Computed values

Calculations on Au at an interstitial site (Au_i) in monoclinic HfO2 in P2_1/c, #14 (charge +3, atom: Hf with 7 O at 2.01 to 2.28 Å and 1 Au at 2.64 Å, 2.6 Å from the defect) with HSE06 ΔSCF on r2SCAN geometries (remark: such values missed their lab check, which had only other elements; the frozen core may make Hf's shifts 10 to 20% too large) yield a Hf 4f XPS chemical shift relative to the defect-free host of 0.79 eV.
With r2SCAN ΔSCF, we obtain for a vacancy of O in HfZrO4 in Pc (polar orthorhombic phase, Hf and Zr in alternate (001) planes, charge 0, on the O site with 2 Hf at 2.12 to 2.24 Å and 2 Zr at 2.15 to 2.26 Å, atom: Hf with 6 O at 2.05 to 2.22 Å, 2.1 Å from the defect) (remark: such values missed their lab check, which had only other elements; the frozen core may make Hf's shifts 10 to 20% too large) a Hf 4f XPS chemical shift relative to the defect-free host of -0.49 eV, an initial-state term of ΔEB(Hf 4f) (defective minus perfect crystal) of -0.08 eV and a screening contribution to the Hf 4f binding-energy shift with respect to the pristine crystal of -0.41 eV.
With HSE06 ΔSCF, we obtain for a Hf atom (bonded to 5 O at 2.02 to 2.44 Å and 1 Hf at 3.73 Å; 2.1 Å from the defect's centre; 1.5 Å into the monoclinic HfO2 from the interface) at an O vacancy (charge -2; 1.8 Å into the monoclinic HfO2 from the interface) in a stack of monoclinic HfO2(001) on amorphous SiO2 (remark: atoms' shifts narrowly missed their lab check; one small model of the interface; the frozen core made Hf's shifts 21% too large in test molecules) a Hf 4f core-level shift relative to the same atom in the defect-free structure of -1.97 eV.
Calculations on a Hf atom (bonded to 5 O at 2.00 to 2.14 Å and 1 F at 2.06 Å; bonded to the added F; 3.1 Å into the amorphous HfO2 from the electrode's outer plane) at interstitial F (2.5 Å into the amorphous HfO2 from the electrode's outer plane) in a stack of metal-insulator-metal stack (amorphous HfO2, TiN(001) electrodes, O excess of 5.2 atoms/nm²) with LAK ΔSCF on r2SCAN geometries (remark: atoms' shifts narrowly missed their lab check; one small model of the interface; the stack has a lower, rebuilt form; includes a wider rearrangement of the stack; atoms move off their sites; the shift's zero is unsure by a few tenths of an eV; the frozen core made Hf's shifts 21% too large in test molecules) yield a ΔEB(Hf 4f) relative to the mean EB 3 to 5.5 Å from the metal in amorphous HfO2 without the defect of -0.10 eV.
With PBEsol ΔSCF on HSE06 geometries, we obtain for a Hf atom (bonded to 6 O at 1.99 to 2.71 Å; 3.6 Å from the defect's centre; 0.7 Å into the amorphous HfO2 from the interface) at an O vacancy (charge +2; 4.1 Å into the amorphous HfO2 from the interface) in a stack of amorphous HfO2 on amorphous Al2O3 (remark: atoms' shifts narrowly missed their lab check; one small model of the interface; the frozen core made Hf's shifts 21% too large in test molecules) a core-level shift (CLS) of Hf 4f from its mean binding energy inside the pristine (defect-free) amorphous HfO2 of 0.87 eV, an initial-state component of the Hf 4f binding-energy shift, referenced to the average peak position inside the pristine a-HfO2 of 0.73 eV and a final-state term in ΔEB(Hf 4f), taking the interior mean of the defect-free amorphous HfO2 as zero of 0.14 eV.
Calculations on a Hf atom (bonded to 6 O at 2.03 to 2.25 Å; 1.1 Å into the amorphous HfO2 from the interface) in a stack of non-crystalline HfO2 layer over a non-crystalline InGa3Zn2O8 underlayer with HSE06 ΔSCF (remark: atoms' shifts narrowly missed their lab check; one small model of the interface; the frozen core made Hf's shifts 21% too large in test molecules) yield a Hf 4f XPS peak shift towards higher binding energy from the average position inside the amorphous HfO2 of 0.23 eV.